First-principles data

r²SCAN predicts that In2Ga5As5Sb2 (R3m, No. 160) (at 1 GPa) has a volume of 26 Å³ per atom.

rev-vdW-DF2 predicts that Mo3SSe5 (Cm) (-0.75% biaxial strain in the (001) plane) has a volume of 20 Å³ per atom.

PET-MAD-S 1.6 (machine-learned potential) predicts that CsBiS2 (R3m) has a bulk modulus of 38 GPa.

PET-OMat-S (machine-learned potential) predicts that Hf4AlC2Te (P-6m2, No. 187) has a formation energy of -0.8 eV per atom.

LDA (VWN) predicts that Sc5CoGa4 (P4/mmm, No. 123) has a magnetic moment of 0.0 μB per atom.

HSE predicts that AgGaSe2 (P-4m2, No. 115) has a computed band gap of 0.9 eV. In experiments on AgGaSe2 (I-42d), the band gap is 1.8 eV.

LDA predicts that Ga2Al2NP3 (Cm, No. 8) (+2% (100) biaxial strain, out-of-plane dimension fixed) has an electron effective mass of 0.16 electron masses.

PET-OMat-S (machine-learned potential) predicts that In4GaAs5 (I-4) has an elastic constant C44 of 35.60 GPa, a Poisson's ratio (Hill average) of 0.272, a Vickers hardness (empirical estimate) of 4.087 GPa, a longitudinal speed of sound in a polycrystal of 4.042 km/s, a transverse speed of sound in a polycrystal of 2.263 km/s and an elastic Debye temperature of 245.8 K.